Computed values

| Crystal | Symmetry | System | Method | Remark | Result |
|---|---|---|---|---|---|
| C-type O₃Y₂ | - | N-Al pair (N_O–Al_Y), charge +2, spin 1/2, on the Y site with 6 O at a mean 2.28 Å, about C1 symmetry, nucleus: O with 4 Y at 2.24 to 2.34 Å, 3.07 Å from the atom with the most spin | r²SCAN on HSE06 geometries | - | ¹⁷O quadrupole coupling constant 0.70 MHz; Voronoi atomic spin population ρ 0.010 electrons |
| monoclinic HfO2 | P21/c | Ca on Hf's site, charge -1, spin 1/2, about C1 symmetry, nucleus: O with 3 Hf at 2.04 to 2.19 Å, 2.74 Å from the atom with the most spin | r²SCAN on HSE06 geometries | this charge is never the stable one; the sign means little, as η is near 1 | ¹⁷O quadrupole coupling constant -1.52 MHz |
| monoclinic O₂Zr | P2₁/c, no. 14 | Rh on the Zr site (Rh_Zr), charge +2, spin 3/2, about C1 symmetry, nucleus: O with 4 Zr at 2.16 to 2.32 Å, 4.81 Å from the atom with the most spin | r²SCAN on HSE06 geometries | a lower, rearranged state exists | ¹⁷O quadrupole coupling constant -0.76 MHz; Voronoi atomic spin population ρ 0.028 electrons |
| low quartz (O₂Si) | - | S-B pair (S_O–B_Si), charge +2, spin 1/2, about C1 symmetry, nucleus: O with 1 B at 1.33 Å and 1 Si at 1.65 Å, 2.96 Å from the atom with the most spin | r²SCAN on HSE06 geometries | - | ¹⁷O quadrupole coupling constant -5.94 MHz; Voronoi atomic spin population ρ 0.024 electrons |
| MgO | - | Sc-Ga pair (Sc_Mg–Ga_Mg), charge +1, spin 1/2, about C2v symmetry, nucleus: O with 4 Mg at 2.02 to 2.14 Å and 1 Sc at 2.10 Å, 2.36 Å from the atom with the most spin, mean of 2 alike | r²SCAN on HSE06 geometries | this charge is never the stable one | ¹⁷O quadrupole coupling constant 0.38 MHz; Voronoi atomic spin population ρ 0.095 electrons |
| β-Ga2O3 | C2/m | Hg on Ga's site, charge 0, spin 1/2, on the Ga site with 6 O at a mean 2.00 Å, about C1 symmetry, nucleus: O with 2 Ga at 1.82 Å and 1 Hg at 2.10 Å, 2.1 Å from the atom with the most spin | r²SCAN on HSE06 geometries | - | ¹⁷O quadrupole coupling constant 8.02 MHz; Voronoi atomic spin population ρ 0.135 electrons |
| rutile GeO₂ | - | N-N pair (N_O–N_O), charge 0, spin 1, about C2h symmetry, nucleus: O with 3 Ge at 1.88 to 1.90 Å, 2.69 Å from the atom with the most spin, mean of 4 alike | r²SCAN on HSE06 geometries | - | ¹⁷O quadrupole coupling constant 7.61 MHz; Voronoi atomic spin population ρ 0.013 electrons |
| theta-Al₂O₃ | C2/m, no. 12 | vacancy-Ga pair (V_O–Ga_Al), charge -1, spin 1/2, on the Al site with 4 O at a mean 1.77 Å and the O site with 3 Al at a mean 1.79 Å, about C1 symmetry, nucleus: O with 3 Al at 1.88 to 1.94 Å and 1 Ga at 1.99 Å, 4.54 Å from the atom with the most spin | r²SCAN on HSE06 geometries | - | ¹⁷O quadrupole coupling constant -0.59 MHz; Voronoi atomic spin population ρ 0.046 electrons |
| ZrSiO4 | I41/amd | Y on Zr's site, charge 0, spin 1/2, about C1 symmetry, nucleus: O with 1 Si at 1.66 Å and 2 Zr at 2.22 to 2.29 Å, 2.32 Å from the atom with the most spin | DD-PBE0 on HSE06 geometries | the defect's images may have set the spin's place; the sign means little, as η is near 1 | ¹⁷O quadrupole coupling constant 4.16 MHz |
| antiferrodistortive O₃SrTi | - | vanadium on the Ti site, charge -1, spin 1, about C1 symmetry, nucleus: O with 1 Ti at 1.88 Å, 1 V at 1.99 Å and 3 Sr at 2.66 to 2.76 Å, 1.99 Å from the atom with the most spin, mean of 2 alike | r²SCAN on HSE06 geometries | some of the distortion may be the host's own | ¹⁷O quadrupole coupling constant -1.10 MHz; Voronoi atomic spin population ρ 0.002 electrons |
| OZn | - | Pd on the Zn site (Pd_Zn), charge +1, spin 3/2, about C3v symmetry, nucleus: O with 3 Zn at 2.01 to 2.02 Å and 1 Pd at 2.03 Å, 2.03 Å from the atom with the most spin, mean of 3 alike | r²SCAN on HSE06 geometries | - | ¹⁷O quadrupole coupling constant -3.11 MHz; Voronoi atomic spin population ρ 0.298 electrons |
| HfZrO4 | Pc | Al on Zr's site next to Si on Hf's site, polar orthorhombic phase, Hf and Zr in alternate (001) planes, charge 0, spin 1/2, about C1 symmetry, nucleus: O with 1 Si at 1.86 Å, 1 Hf at 2.10 Å and 1 Zr at 2.25 Å, 2.23 Å from the atom with the most spin | r²SCAN on HSE06 geometries | a lower, rearranged state exists | ¹⁷O quadrupole coupling constant -3.11 MHz; Voronoi atomic spin population ρ 0.256 electrons |